## cubic Ti2WNi (#225)
TM results
density of states N(E) averaged over approximately E_F ± 0.2 eV: 0.490 states/eV per atom
avg. Fermi velocity v_F: 3.060 10⁵ m/s

## tetragonal CeFe2Si2 (#139)
GGA-PBEsol results
density of states N(E) averaged over approximately E_F ± 0.2 eV: 1.102 states/eV per atom

## hexagonal MgYCu2 (#194)
optB88-vdW results
density of states N(E) averaged over approximately E_F ± 0.2 eV: 0.757 states/eV per atom

## WC-type MoC, (0001)-plane biaxial strain: -1%
HSE03 results
density of states N(E) averaged over approximately E_F ± 0.2 eV: 0.164 states/eV per atom
avg. Fermi velocity v_F: 6.234 10⁵ m/s
strain energy per atom: 5.702 meV/atom
mean in-plane normal stress in the tension-positive convention: -9.193 GPa

## tetragonal Zn2Cu (#129)
r²SCAN results
density of states N(E) averaged over approximately E_F ± 0.2 eV: 0.205 states/eV per atom

## Ta4NiCo (I422)
BEEF-vdW results
density of states N(E) averaged over approximately E_F ± 0.2 eV: 0.961 states/eV per atom

## Fe3Al2Pb (P-3m1)
GGA-PBEsol results
density of states N(E) averaged over approximately E_F ± 0.2 eV: 1.042 states/eV per atom
electron spin polarization in an energy window around E_F: -56.61 %
arithmetic mean of the Voigt and Reuss shear moduli: 82.90 GPa
Hill-averaged Young's modulus: 214.4 GPa
elastic modulus C11: 302.2 GPa
elastic modulus C12: 115.8 GPa

## rhombohedral V2AuC (#160)
HISS results
density of states N(E) averaged over approximately E_F ± 0.2 eV: 0.256 states/eV per atom
avg. Fermi velocity v_F: 5.785 10⁵ m/s

## monoclinic PbGe2Si5 (#8)
GGA-PBEsol results
density of states N(E) averaged over approximately E_F ± 0.2 eV: 0.046 states/eV per atom
arithmetic mean of the Voigt and Reuss shear moduli: 46.40 GPa
Hill-averaged Young's modulus: 114.9 GPa
VRH Poisson's ratio: 0.238
polycrystalline longitudinal elastic wave velocity v_l: 5.470 km/s
v_t (polycrystal): 3.206 km/s

## trigonal Sc2HfIr2 (#164)
N12-SX results
density of states N(E) averaged over approximately E_F ± 0.2 eV: 0.475 states/eV per atom

## rhombohedral ordered Hg0.8Mg0.2S (#166)
GGA-PBEsol results
remark: doubtful
density of states N(E) averaged over approximately E_F ± 0.2 eV: 0.384 states/eV per atom

## trigonal Cd2B (#164), lattice fixed to that of Mg2B
LDA results
density of states N(E) averaged over approximately E_F ± 0.2 eV: 0.314 states/eV per atom

## tetragonal LaPdZnGe2 (#119)
OFR2 results
density of states N(E) averaged over approximately E_F ± 0.2 eV: 0.250 states/eV per atom

## cubic VSi (#198), lattice fixed to that of WSi
GGA-PBEsol results
density of states N(E) averaged over approximately E_F ± 0.2 eV: 0.558 states/eV per atom

## tetragonal Zr4C5 (#87), lattice fixed to that of Ti4C5
SCAN results
density of states N(E) averaged over approximately E_F ± 0.2 eV: 0.314 states/eV per atom

## monoclinic ZnPt5 (#12)
r²SCAN+SOC results
density of states N(E) averaged over approximately E_F ± 0.2 eV: 0.944 states/eV per atom

## monoclinic Ga3AlAsN3 (#6)
HSE06 results
density of states N(E) averaged over approximately E_F ± 0.2 eV: 0.047 states/eV per atom

## tetragonal Ba2SrCaCu (#123), lattice fixed to that of Ba2SrCaAg
r²SCAN results
density of states N(E) averaged over approximately E_F ± 0.2 eV: 0.987 states/eV per atom
intraband plasma frequency ω_p (isotropic average): 2.301 eV
free-carrier plasma energy in the ab plane: 2.342 eV
unscreened plasma frequency along c: 2.217 eV
⟨ρλ⟩ (orientational average): 37.89 10⁻¹⁶ Ω m²
ab-plane ρ × λ: 38.05 10⁻¹⁶ Ω m²

## half-Heusler CuMgBi, at 3 GPa
SG4 results
density of states N(E) averaged over approximately E_F ± 0.2 eV: 0.186 states/eV per atom
avg. Fermi velocity v_F: 7.959 10⁵ m/s

## V7Ru (Im-3m)
LDA results
density of states N(E) averaged over approximately E_F ± 0.2 eV: 1.312 states/eV per atom

## hexagonal Sc3RuGa2Al3 (#189)
N12 results
density of states N(E) averaged over approximately E_F ± 0.2 eV: 0.550 states/eV per atom

## hexagonal Co3Zn (#187)
HSE06 results
density of states N(E) averaged over approximately E_F ± 0.2 eV: 0.383 states/eV per atom
electron spin polarization in an energy window around E_F: -41.50 %
highest spin magnetic moment among all atomic sites: 2.192 μB

## orthorhombic WMoPt2Al4 (#47)
HSEsol results
density of states N(E) averaged over approximately E_F ± 0.2 eV: 0.388 states/eV per atom

## trigonal In2B2PSb3 (#156)
r²SCAN+rVV10 results
density of states N(E) averaged over approximately E_F ± 0.2 eV: 0.155 states/eV per atom